Simulation summary

Compound & Symmetry & Theory & Result \\
\hline
Y3ZrSb5 & #193 & r2SCAN+rVV10 & occupied Sb 5p band centre relative to E_F -2.76 eV \\
Zr4Ta2Ge3C3 & #15 & r²SCAN & occupied Ge 4p band centre relative to E_F -3.27 eV; C 2p PDOS per atom integrated over occupied states 3.3; occupied C 2p band centre relative to E_F -4.08 eV \\
Y2SbS & #166 & r2SCAN+rVV10 & occupied S 3p band centre relative to E_F -5.31 eV \\
Cs3As2S4 & C2/c & r2SCAN+rVV10 & occupied S 3p band centre relative to E_F -2.12 eV \\
SrGaBi2 & P4/nmm & r2SCAN+rVV10 & occupied Bi 6p band centre relative to E_F -2.47 eV \\
LaTiP2 & #166 & r²SCAN & occupied P 3p band centre relative to E_F -3.07 eV \\
La4IrPTe2 & P2/m & r2SCAN+rVV10 & occupied P 3p band centre relative to E_F -2.57 eV; Te 5s PDOS per atom integrated over occupied states 1.6; occupied Te 5s band centre relative to E_F -11.64 eV; Te 5p PDOS per atom integrated over occupied states 4.5; occupied Te 5p band centre relative to E_F -3.30 eV \\
Sr2Al2Ge2P & #12 & r²SCAN & occupied P 3p band centre relative to E_F -2.51 eV \\
Ba2UMg2As4 & #12 & r2SCAN+rVV10 & occupied As 4s band centre relative to E_F -10.35 eV; As 4p PDOS per atom integrated over occupied states 4.5; occupied As 4p band centre relative to E_F -2.31 eV \\
Lu3SnC & #221 & r²SCAN & occupied Sn 5p band centre relative to E_F -2.93 eV; C 2p PDOS per atom integrated over occupied states 3.4; occupied C 2p band centre relative to E_F -3.07 eV \\
CsYAuTe3 & #63 & r2SCAN+rVV10 & occupied Te 5s band centre relative to E_F -10.62 eV; Te 5p PDOS per atom integrated over occupied states 4.6; occupied Te 5p band centre relative to E_F -1.90 eV \\
Pt2TeS6 & #162 & r2SCAN+rVV10 & occupied S 3p band centre relative to E_F -4.30 eV \\
La8SnBi3Te4 & #166 & r2SCAN+rVV10 & occupied Sn 5p band centre relative to E_F -1.41 eV; Bi 6s PDOS per atom integrated over occupied states 1.6; occupied Bi 6s band centre relative to E_F -10.83 eV; Bi 6p PDOS per atom integrated over occupied states 3.7; occupied Bi 6p band centre relative to E_F -2.29 eV; Te 5s PDOS per atom integrated over occupied states 1.6 \\
La7SbAs5 & #63 & r2SCAN+rVV10 & occupied Sb 5p band centre relative to E_F -2.48 eV; As 4s PDOS per atom integrated over occupied states 1.5; occupied As 4s band centre relative to E_F -10.36 eV; As 4p PDOS per atom integrated over occupied states 3.7; occupied As 4p band centre relative to E_F -2.43 eV \\
Cs2CuAmCl6 & #225 & r2SCAN+rVV10 & occupied Am 5f band centre relative to E_F -0.79 eV; Cl 3p PDOS per atom integrated over occupied states 5.5; occupied Cl 3p band centre relative to E_F -3.72 eV \\
Cu2InTe3 & Cc & r2SCAN+rVV10 & occupied Te 5s band centre relative to E_F -11.38 eV; Te 5p PDOS per atom integrated over occupied states 4.5; occupied Te 5p band centre relative to E_F -2.92 eV \\
KEuAg2Te4 & P4mm & r2SCAN+rVV10 & occupied Eu 4f band centre relative to E_F -0.22 eV; Te 5s PDOS per atom integrated over occupied states 1.8; occupied Te 5s band centre relative to E_F -11.27 eV; Te 5p PDOS per atom integrated over occupied states 4.5; occupied Te 5p band centre relative to E_F -2.80 eV \\
Y3TeSe2 & #164 & r2SCAN+rVV10 & occupied Se 4p band centre relative to E_F -5.35 eV \\
Ba3ScTe5 & #193 & r2SCAN+rVV10 & occupied Te 5p band centre relative to E_F -2.57 eV \\
Cs5Pb2S4 & #12 & r2SCAN+rVV10 & occupied S 3p band centre relative to E_F -2.89 eV \\
La2Te5 & Cmcm & r2SCAN+rVV10 & occupied Te 5p band centre relative to E_F -2.68 eV \\
ZrTiCSb & P-3m1 & r²SCAN & occupied Sb 5s band centre relative to E_F -9.95 eV; Sb 5p PDOS per atom integrated over occupied states 3.5; occupied Sb 5p band centre relative to E_F -3.57 eV \\
HfSnS2 & #166 & r²SCAN & occupied S 3p band centre relative to E_F -4.42 eV \\
Sr5Sn2Bi6 & #55 & r2SCAN+rVV10 & occupied Bi 6p band centre relative to E_F -1.96 eV \\